Computed values

- monoclinic HfO2 [P21/c], Lu on Hf's site next to interstitial Cu: HSE06 metastable transition level above valence band (0/-1) 5.16 eV, metastable transition level below conduction band (0/-1) 0.53 eV, metastable transition level above valence band (-1/-2) 4.89 eV, metastable transition level below conduction band (-1/-2) 0.80 eV
- monoclinic GdCu2O4 [C2/c, no. 15], (110) surface plane, a half layer of Cu termination above GdO, from the bulk band edges: HSE06 ionization potential 6.12 eV
- CaFe2O4-type calcium gallate, neutral O vacancy, Wyckoff 4c, x = 0.08, y = 0.25, z = 0.57, oxygen-rich: r2SCAN formation energy 5.67 eV
- monoclinic Cs2ThBr8 [C2/m, no. 12]: r2SCAN+rVV10 energy above hull 89 meV/atom, cohesive energy 3.42 eV/atom, density 3.90 g/cm³, formation energy with spin-orbit coupling -1.618 eV/atom
- alpha-alumina, Al vacancy paired with Si replacing Al: r2SCAN (remark: Si_Al–v_Al(-4) may not be converged; Si_Al–v_Al can rearrange into a lower defect; v_Al can rearrange into a lower defect) binding energy (positive if they attract) (Si_Al(-1) + v_Al(-3) → Si_Al–v_Al(-4)) -0.28 eV
- tetragonal zinc cyanamide [I-42d, no. 122], (310) surface plane, Zn termination above N, from the bulk band edges: HSE06 electron affinity 1.95 eV
- ZnInGeAs3 [Cm], As vacancy, site 2a at 0.51 0 0.23: HSE06 (remark: further charges may be stable) transition level above valence band (+1/0) 0.30 eV, transition level below conduction band (+1/0) 0.00 eV
- w-aluminum nitride, Zr replacing Al paired with Ge replacing Al: HSE06 transition level above valence band (+2/0) 3.89 eV, transition level below conduction band (+2/0) 1.71 eV, transition level above valence band (0/-1) 4.49 eV, transition level below conduction band (0/-1) 1.11 eV